{"formula": "Cu3Au-type TiIr3", "xc": "HSE06", "remark": "doubtful: it includes the strain energy of another functional's geometry", "E_f [eV/atom]": -0.86}
{"formula": "CdZn5Te6", "sg": "R3, No. 146", "case": "point defect Ga_Zn (site 3 of 3), 1 of 20 replaced", "xc": "r2SCAN", "remark": "doubtful: the moment doesn't fit the electron count, so bands are partly filled on this k-mesh", "total magnetic moment per cell [Bohr magnetons]": 0.750, "maximum site-projected spin moment [Bohr magnetons]": 0.186}
{"formula": "cubic TiC", "case": "point defect Lu_Ti, 1 of 16 replaced", "xc": "r2SCAN", "electronic DOS in a window of about ±0.4 eV centered on the Fermi energy [states/eV per atom]": 0.152}
{"formula": "CrCl2I", "sg": "Cmcm, No. 63", "xc": "rVV10", "remark": "not the ground state", "highest Γ-point phonon frequency of the simulation cell [1/cm]": 362.3, "maximum site-projected spin moment [Bohr magnetons]": 2.803}
{"formula": "Sc2Zr3N4", "sg": "P-3m1, No. 164", "case": "point defect In_Sc, 1 of 8 replaced", "xc": "HSE06", "electronic DOS in a window of about ±0.4 eV centered on the Fermi energy [states/eV per atom]": 0.243}
{"formula": "Ti2TaCo3", "sg": "P4/mmm, No. 123", "case": "point defect Nb_Ti, 1 of 8 replaced", "xc": "HSE06", "electronic DOS in a window of about ±0.4 eV centered on the Fermi energy [states/eV per atom]": 0.737}
{"formula": "TaWSi4", "sg": "C2/m", "case": "Bi substituting for Si (next to 5 Si, 4 Ta and 1 W), 1 in 24", "xc": "r2SCAN", "lattice constant a [Å]": 12.68, "length of lattice vector b [Å]": 3.272, "c lattice constant [Å]": 8.662, "average distance from the dopant site to its 10 nearest neighbors [Å]": 2.769, "volume change per atom [%]": 2.605}
{"formula": "Ca2Pt3CuAl4", "sg": "C222, No. 21", "case": "point defect Ga_Al (site 1 of 3), 1 of 12 replaced", "xc": "HSE06", "substitution energy E_sub [eV]": 0.35}
{"formula": "FeSi-type PtAl", "case": "point defect Sn_Pt, 1 of 16 replaced", "xc": "r2SCAN", "lattice constant a [Å]": 4.920, "average distance from the dopant site to its 7 nearest neighbors [Å]": 2.826, "volume change per atom [%]": 2.600}
{"formula": "PdSn", "sg": "P6_3/mmc, No. 194", "xc": "HSE06", "calculated VBM–CBM gap [eV]": 0.00, "experiment": "PdSn (B31, Pnma): band gap 0 eV (a metal, no gap)"}
{"formula": "Mg2RuPt9", "sg": "P4/mmm, No. 123", "case": "neutral point defect B_i, 24-atom supercell, referenced to the pure elements", "xc": "LDA", "remark": "doubtful: it includes the strain energy of another functional's geometry", "E_form [eV]": -0.15}
{"formula": "CaLaSe2", "sg": "I4_1/amd, No. 141", "case": "point defect S_Se, 1 of 16 replaced", "xc": "r2SCAN", "electronic DOS in a window of about ±0.4 eV centered on the Fermi energy [states/eV per atom]": 0.385}